Computed values

According to DFT-r2SCAN, BaMgH4 (space group Cmcm) (remark: the crystal is unstable) has a reaction energy for H2 evolution of 0.91 eV per molecule. At the DFT-r2SCAN level, D022-MgAl3 (space group I4/mmm, no. 139) shows a D_calc of 2.53 g/cm³, a ΔE vs. competing phases of 27 meV atom⁻¹, a cohesive energy of 3.11 eV atom⁻¹ and a N(E_F) of 0.36 per eV per atom. At the r2SCAN+DMFT at 600 K with a fixed double counting, paramagnetic level, MgCoGa2 (space group P21/c) shows a gap in the paramagnetic DMFT spectral function of 0.0 eV, a m*/m_DFT from DMFT of 1.24, a γ_DMFT per f.u. of 1.7 mJ/(mol K²), a maximum root-mean-square z component of the instantaneous local moment in DMFT of 1.34 μB and a largest long-lived local moment of the paramagnet along a single axis from dynamical mean-field theory of 0.10 μB. According to DFT-r2SCAN, ThMgSi2 (space group I41/amd, no. 141) has a formation energy per atom of -0.53 eV atom⁻¹. At the DFT-r2SCAN level, Sc3CrC4 (space group Immm) (no spin) shows a D_calc of 4.32 g/cm³, a cohesive energy of 6.21 eV atom⁻¹ and a N(E_F) of 0.628 per eV per atom. At the DFT-r2SCAN level, the (021) surface of Bi2O2S (space group Pnnm) shows a surface energy of 0.47 J m⁻². At the DFT-r2SCAN level, Ba2Sr(CO3)3 (space group P63mc, no. 186) shows a D_calc of 4.18 g/cm³, a ΔE vs. competing phases of 30 meV atom⁻¹ and a cohesive energy of 6.04 eV atom⁻¹. At the DFT-r2SCAN level, B2 CoGa (space group Pm-3m) shows a maximum local magnetic moment of 0.72 μB, a net magnetization of 0.00 T, an abs(P(E_F)) of 0.00 % and a ferromagnetic stabilization energy relative to the lowest competing magnetic order of -39 meV per magnetic atom. According to DFT-PBEsol, LaMnSi (space group P4/nmm) has a bulk modulus B_0 of 59 GPa. According to DFT-r2SCAN, the (21-31) surface of SrCu6As4 (space group P-6m2, no. 187) (remark: perhaps lowered by a distortion) has a surface energy of 0.54 J m⁻². At the r2SCAN+U+rVV10 level, Mg2Ga2Ti2O9 (space group P-3c1, no. 165) (without spin polarization) shows a volume per atom of 10.0 Å3/atom. According to r2SCAN+rVV10, tristrontium aluminate (space group I4/mmm, no. 139) has a shear modulus G of 78 GPa and an E of 196 GPa. At the DFT-PBEsol level, Nb3Mn3C (space group Fd-3m, no. 227) shows a shear modulus G of 133 GPa and an E of 339 GPa. According to a learned potential, Reuss's bound at 300 K, on a structure that the potential relaxed and DFT didn't, BiScO4 (space group Cmmm, no. 65) has a Reuss-averaged bulk modulus B_R at room temperature (ML potential) of 170.0 GPa. According to DFT-HSE06, BiGeTe3 (space group P-31m, no. 162) has a computed minimum direct energy gap of 0.49 eV and a computed band gap including spin-orbit coupling of 0.14 eV. At the r2SCAN+U level, CuFeO3 (space group R-3, no. 148) shows a bulk modulus B_0 of 207 GPa.